- antipolar o-Hf₀.₅Zr₀.₅O₂ (Pbca) with 18.8% Eu cation substitution compensated by 4.69% vacancies on the O sublattice, stress-free, one quasi-random Hf13Zr13Eu6O61 cell: r2SCAN+rVV10 (remark: the antipolar phase is strongly distorted; a more distorted form of the stress-free antipolar phase is lower) average QTAIM atomic charge of Eu 2.21 e, average QTAIM atomic charge of Hf 2.72 e, average QTAIM atomic charge of Zr 2.68 e, average QTAIM atomic charge of O -1.37 e
- Eu-doped tetragonal (P42/nmc) ZrO₂ with Eu on 12.5% of cation sites and compensating vacancies on 3.12% of O sites, stress-free, one quasi-random Zr28Eu4O62 cell: r2SCAN+rVV10 average QTAIM atomic charge of Eu 2.23 e, average QTAIM atomic charge of Zr 2.69 e, average QTAIM atomic charge of O -1.36 e